Calculated properties

Zn on Si's site near the interface of amorphous SiO2 on amorphous InGaZnO4 (model 2), 1.6 Å into the amorphous SiO2 from interface 2, at a site bonded to 4 O by r2SCAN (remark: one site in one model; a metastable level in HSE06; includes a wider rearrangement of the stack; not converged with the cell's size; the same calculation in HSE06 missed its lab check) => (0/-1) charge transition level above the a-InGaZnO₄ VBM 0.67 eV, (-1/-2) charge transition level above the a-InGaZnO₄ VBM 0.04 eV